We ran DFT-r2SCAN on Zr2Ti2Ag [Cmmm] (1 + 1 superlattice) and found that its mean Ti–neighbor distance (12 nearest neighbors) is 3.031 Å. We ran r2SCAN+D3(BJ)-ATM on Pd3Pt3Cu4 [P2/m] (1 + 1 superlattice) and found that its volume per atom is 13.7 Å^3/atom. We ran DFT-PBEsol on AuIn [P63/mmc] and found that its ΔHf is -0.23 eV per atom. Measurements on AuIn (phase not stated) find a formation enthalpy of -10.8 kcal/mol (298.15 K). When TaRh [Pmma] is calculated with r2SCAN+rVV10, the ΔHf is -0.47 eV per atom. When CuIrAl4 [Pmmn] (2 + 2 superlattice) is calculated with HSE12s, the theoretical E_gap is 0.00 eV. We ran SCAN on monoclinic BaBiO3 [C2/m] (remark: doubtful: it includes the strain energy of another functional's geometry) and found that its ΔHf is -2.00 eV per atom. We ran DFT-PBEsol on Pb2H2O2ClBr [P3m1] and found that its harmonic mean of the directional hole effective masses is 1.752 m_0, its G_Hill is 12.15 GPa, its VRH Young's modulus is 33.28 GPa, its C11 is 57.66 GPa, its C12 is 36.82 GPa and its C13 is 31.05 GPa. When CrMoB [P4/mbm] (1 + 1 superlattice) is calculated with DFT-PBEsol, the θD from the mean sound velocity is 691.9 K.